Simulation summary

| Formula | System | Theory | Remark | Result |
|---|---|---|---|---|
| melt-quenched amorphous GeSbS (atomic ratio Ge:Sb:S = 25:18:57) | - | r2SCAN+rVV10 | a learned potential made the glass; this method failed its lab check; its conductivities tend to be low | Allen–Feldman κ at 100 K 0.156 W/m·K; Allen–Feldman κ at 150 K 0.172 W/m·K; Allen–Feldman κ at 200 K 0.180 W/m·K; Allen–Feldman κ at 250 K 0.185 W/m·K; Allen–Feldman κ at 400 K 0.190 W/m·K; Allen–Feldman κ at 500 K 0.192 W/m·K |
| melt-quenched amorphous Si38.9O27.5N33.6 | - | r2SCAN+rVV10 | a learned potential made the glass | harmonic lattice specific heat CV at 100 K 0.192 J/g·K; harmonic lattice specific heat CV at 150 K 0.344 J/g·K; harmonic lattice specific heat CV at 200 K 0.481 J/g·K; harmonic lattice specific heat CV at 250 K 0.601 J/g·K; harmonic lattice specific heat CV at 300 K 0.703 J/g·K; harmonic lattice specific heat CV at 400 K 0.858 J/g·K |
| melt-quenched amorphous SbTeSe (atomic ratio Sb:Te:Se = 33:35:32) | - | r2SCAN+rVV10 | a learned potential made the glass | average BEC of Sb 3.61 e; average BEC of Se -2.52 e; average BEC of Te -1.11 e |
| melt-quenched amorphous Zr19.8Hf9.2La5.1O65.8 | - | r2SCAN+rVV10 | a learned potential made the glass | high-frequency relative permittivity (ε∞) 4.55; static dielectric constant (electronic + ionic) 23.8 |
| melt-quenched amorphous Al2HfO5 | Ru on the Al site, site-averaged, EF at VBM, referenced to hcp Ru and fcc Al | r²SCAN | the same calculation in HSE06 failed its lab check; a learned potential made the glass | E_form for charge state +3 4.58 eV; E_form for charge state +2 4.33 eV; E_form for charge state +1 5.14 eV; E_form for charge state 0 6.96 eV; E_form for charge state -1 9.72 eV |
| melt-quenched amorphous Hf25.7Ti7.7O66.7 | - | r2SCAN+rVV10 | a learned potential made the glass | 300 K min. thermal conductivity (Cahill-Pohl) 0.97 W/m·K; Cahill minimum lattice thermal conductivity κ_min at high temperature 1.1 W/m·K; P-wave velocity VP 5.04 km s⁻¹; S-wave velocity 2.57 km s⁻¹ |
| amorphous Ta63Al24La13 oxide | - | r2SCAN with HSE06's shift | a learned potential made the glass | theoretical Tauc gap 4.825 eV; refractive index at 633 nm 1.998 |
| melt-quenched amorphous Hf22.7Ti5.7Si5O66.7 | - | r2SCAN+rVV10 | a learned potential made the glass | density ρ 7.530 g/cm3; Young's modulus of elasticity 133.264 GPa; mean cation coordination number 5.945; mean bond distance 2.033 Å; formation energy -3.524 eV/atom |
| amorphous C58Si42 at 2.608 g/cm³ | - | r2SCAN+rVV10 | a learned potential made the glass; this method failed its lab check; its conductivities tend to be low | Allen–Feldman κ at 600 K 1.43 W/m·K |
| a-FeCrB (atomic ratio Fe:Cr:B = 78:9:13) | - | r²SCAN | a learned potential made the glass | harmonic lattice specific heat CV at 100 K 0.243 J/g·K; harmonic lattice specific heat CV at 150 K 0.337 J/g·K; harmonic lattice specific heat CV at 200 K 0.390 J/g·K; harmonic lattice specific heat CV at 250 K 0.422 J/g·K; harmonic lattice specific heat CV at 300 K 0.442 J/g·K; harmonic lattice specific heat CV at 400 K 0.465 J/g·K |
| a-ZrCu (atomic ratio Zr:Cu = 54:46) | - | r²SCAN | a learned potential made the glass | harmonic lattice specific heat CV at 500 K 0.313 J/g·K; harmonic lattice specific heat CV at 600 K 0.314 J/g·K |
| melt-quenched amorphous GeS (atomic ratio Ge:S = 39:61) | - | r2SCAN+rVV10 | a learned potential made the glass | density ρ 3.06 g/cm3 |